Simulation summary

- gas-phase electron–VOBr collision process yielding the VO⁺ fragment ion, a neutral Br atom and 2 free electrons: ωB97M-V//ωB97X-D3(BJ) (remark: not checked against measurements) 0 K thermochemical threshold energy 11.04 eV
- dissociative electron capture by SiH(NH2) in the gas phase giving SiH + NH2⁻: r²SCAN-D4//ωB97X-D3(BJ) (remark: not checked against measurements) 0 K thermochemical threshold energy 3.82 eV
- dissociative electron attachment to gas-phase SiHCl yielding H⁻ and SiCl: B2GP-PLYP-D3(BJ)//ωB97X-D3(BJ) (remark: not checked against measurements) 0 K thermochemical threshold energy 2.50 eV
- gas-phase dissociative ionization e⁻ + SiH3(NsBu2) → SiH3 + NsBu2⁺ (rearranged) + 2 e⁻: ωB97M-V//ωB97X-D3(BJ) (remark: not checked against measurements) 0 K thermochemical threshold energy 8.25 eV
- gas-phase dissociative ionization e⁻ + HfCp(NH2)3 → HfCp(NH2)2 + NH2⁺ + 2 e⁻: ωB97M-V//ωB97X-D3(BJ) (remark: not checked against measurements) 0 K thermochemical threshold energy 15.53 eV
- the gas-phase ion-pair formation e⁻ + HfCp2(OH) → HfCp(OH)⁺ + Cp⁻ + e⁻: PBE0-D3(BJ)//ωB97X-D3(BJ) (remark: not checked against measurements) 0 K thermochemical threshold energy 8.58 eV
- the gas-phase dissociative electron attachment e⁻ + AlMe2(NEt2) → AlMe(NEt2) + CH3⁻: r²SCAN-D4//ωB97X-D3(BJ) (remark: not checked against measurements) 0 K thermochemical threshold energy 3.41 eV
- gas-phase ion-pair formation e⁻ + Mn(EtCp)2 → Mn(EtCp)⁺ + EtCp⁻ + e⁻: ωB97M-V//ωB97X-D3(BJ) (remark: not checked against measurements; a ground state's spin is unsure) 0 K thermochemical threshold energy 7.89 eV
- gas-phase ion-pair formation e⁻ + La(iPrCp)3 → La(iPrCp)2⁺ (rearranged) + iPrCp⁻ + e⁻: ωB97M-V//ωB97X-D3(BJ) (remark: not checked against measurements) 0 K thermochemical threshold energy 6.81 eV
- gas-phase dissociative electron attachment e⁻ + SiH3(CH2SiMe3) → SiH2(CH2SiMe3) + H⁻: r²SCAN-D4//ωB97X-D3(BJ) (remark: not checked against measurements) 0 K thermochemical threshold energy 3.02 eV
- gas-phase dissociative ionization e⁻ + Mo(NtBu)(NH2)2 → Mo(NtBu)(NH2) + NH2⁺ + 2 e⁻: r²SCAN-D4//ωB97X-D3(BJ) (remark: not checked against measurements; a ground state's spin is unsure) 0 K thermochemical threshold energy 14.29 eV
- gas-phase dissociative ionization e⁻ + Y(EtCp) → Y⁺ + EtCp + 2 e⁻: ωB97M-V//ωB97X-D3(BJ) (remark: not checked against measurements; a ground state's spin is unsure; spin-contaminated) 0 K thermochemical threshold energy 10.16 eV
- gas-phase dissociative electron attachment e⁻ + InMe(SMe) → InMe + SMe⁻: r²SCAN-D4//ωB97X-D3(BJ) (remark: not checked against measurements) 0 K thermochemical threshold energy -0.01 eV
- the gas-phase ion-pair formation e⁻ + SiCl2(thf) → SiCl2⁻ + THF⁺ + e⁻, thf: tetrahydrofuran: r²SCAN-D4//ωB97X-D3(BJ) (remark: not checked against measurements) 0 K thermochemical threshold energy 8.39 eV
- the gas-phase dissociative electron attachment e⁻ + Ti(GeH3)Cl3 → TiCl3⁻ + GeH3: r²SCAN-D4//ωB97X-D3(BJ) (remark: not checked against measurements) 0 K thermochemical threshold energy -0.09 eV
- gas-phase dissociative electron attachment e⁻ + NbEtF4 → NbEtF3⁻ + F: B2GP-PLYP-D3(BJ)//ωB97X-D3(BJ) (remark: not checked against measurements; a ground state's spin is unsure) 0 K thermochemical threshold energy 4.43 eV